Compound, Space group, Case, Functional, Remark, Result
iron molybdenum oxide (FeMo3O6), "R3, rhombohedral", start: HSE06, DFT (HSE06), -, energy gap Eg of the HSE06 starting point for one-shot GW 1.69 eV
HoOCl, R-3m, -, r2SCAN+rVV10, -, ρ 6.38 g/cc; E_hull (compound itself excluded from the hull) -116 meV/atom
Ti6VTc3O20, I41md, -, r2SCAN+U, -, ρ 4.98 g/cc
Fe-Zn compound Fe6Zn, "R-3m, rhombohedral", -, r2SCAN, the magnetic order is undecided, net magnetic moment μ 2.39 μB/atom
niobium cobalt arsenide (NbCoAs2), "Pnma, orthorhombic", -, r2SCAN+rVV10, -, cell volume per atom 16.0 Å^3/atom
Rh5As4P, "P2_1/c, monoclinic", -, r2SCAN+rVV10, -, ΔHf -0.59 eV per atom
aluminum ruthenium oxide (AlRuO4), "P-42_1m, tetragonal", -, HSE06, -, calculated energy gap 1.48 eV
nickel zirconium oxide (Ni2ZrO4), "P2_1/c, monoclinic", -, r2SCAN+U, -, ΔHf -2.30 eV per atom